DFT results

Within GGA-PBE, V3InN4 (space group Pm-3m) (remark: not the ground state) is found to have a largest atomic spin magnetic moment of 1.065 Bohr magnetons, a shear sound speed (polycrystalline) of 4.127 km/s and a θ_D^el of 633.7 K.